A sheet of H2CdO2 (space group P-3m1) (4 layers) was studied in PBE+D3(BJ), where its conduction-band effective mass equals 0.29 m0. A sheet of In2TeSe (space group Pmn21) (1 layer) was studied in LDA, where its conduction-band effective mass equals 0.16 m0. TiZrPbSnO6 (space group R3m) was studied in LDA+U, where its conduction-band effective mass equals 1.10 m0. Within PBEsol, Sn2GeN4 (space group P21/m) is found to have a conduction-band effective mass of 0.13 m0. Within PBE, Zn3MgSi4N8 (space group P1) is found to have a conduction-band effective mass of 0.34 m0. A freestanding sheet of B2O3 (space group R-3c) (2 layers thick) was studied in r²SCAN+rVV10, where its conduction-band effective mass equals 0.60 m0. In2Mg3SiO8 (space group Cm) was studied in PBE, where its conduction-band effective mass equals 0.30 m0. Tl3SbS4 (space group I-43m) was studied in PBE (remark: doubtful), where its conduction-band effective mass equals 0.45 m0.